Simulation summary

We ran transition-state theory on ωB97M-V//r²SCAN+rVV10 on the reaction O-H* + Si2H6 → O-SiH2(SiH3)* + H2 on a-Al$_2$O$_3$ with an OH site density of 7.2 sites/nm² (1.11 nm² supercell, gas pressure 10 Pa) (remark: r2SCAN+rVV10 missed its lab check on sticking probabilities; includes a surface proton's move; one patch of a glass that a learned potential made; the slab has a lower form; with estimated vibrations) and found that its log10 of the rate constant of the reaction from the adsorbed state in s⁻¹ (250 °C) is -0.1.
We ran transition-state theory on ωB97M-V//r²SCAN+rVV10 on the reaction O-H* + HfCp2Cl2 → O-Hf(C5H5)Cl2* + CpH (HfCp2Cl2 = dichlorobis(cyclopentadienyl)hafnium) at a full inhibitor layer of acetylacetone (enol) (bound by Hacac + OH* → C5H7O2* + H2O; 3.3 per nm²), less one molecule per cell, on a-HfO$_2$ with an OH site density of 6.7 sites/nm² (1.19 nm² supercell, gas pressure 10 Pa) (remark: not checked against measurements; from a constrained structure, not a true saddle; one patch of a glass that a learned potential made; with estimated vibrations) and found that its log10 of the rate constant of the reaction from the adsorbed state in s⁻¹ (250 °C) is -14.9.